DFT results

1. hydrogen-terminated silicon (110) with one Si-H bond per top-layer atom, etch step (*Si)(*SiH)2SiF + HF(g) → (*Si)(*SiH)SiF2 + *SiH2 (HF breaking the Si-Si chain bond), 1.25 nm² slab model: rev-vdW-DF2//r²SCAN+rVV10 (remark: not checked against measurements) adsorption energy E$_{ads}$ before reaction (negative = exothermic) -0.28 eV, relative energy of the product (separated reactants = 0) -0.27 eV